LAK on r²SCAN geometries predicts that an H atom (neighbours Ga at 1.60 Å (which has 3 O), Zn at 1.85 Å (4 O), Zn at 2.20 Å (2 O); nearest O at 2.67 and 2.68 Å) at an O vacancy holding one H (charge -1; as H on metal; the missing O was bonded to 1 Ga and 2 Zn; nearest metals Zn at 1.9 Å, Ga at 2.0 Å, Zn at 2.1 Å, Ga at 2.6 Å and Zn at 2.9 Å) in amorphous InGaZnO4 (remark: such values missed their lab check, which had only other elements; a learned potential made the glass; metals trap two of the electrons, and in HSE06 such forms are almost never as stable as charge +1; includes a lasting rearrangement of the glass) has a ²H quadrupole coupling constant C_Q of 0.075 MHz and an electric field gradient asymmetry parameter of 0.28.